First-principles data

ωB97M-V//ωB97X-D3(BJ) gives the gas-phase protolysis NiCp2 + CH3SH → Ni(CH3S)Cp + CpH a κ_Eckart (highest TS, 100 °C) of 1.6, a κ_Eckart (highest TS, 200 °C) of 1.3, a κ_Eckart (highest TS, 300 °C) of 1.2 and a κ_Eckart (highest TS, 400 °C) of 1.2.
ωB97M-V//ωB97X-D3(BJ) predicts that the gas-phase addition MoOCl4 + SiH3N(CH3)2 → Mo(N(CH3)2)(SiH3O)Cl4 has a κ_Eckart (highest TS, 100 °C) of 1, a κ_Eckart (highest TS, 200 °C) of 1, a κ_Eckart (highest TS, 300 °C) of 1 and a κ_Eckart (highest TS, 400 °C) of 1.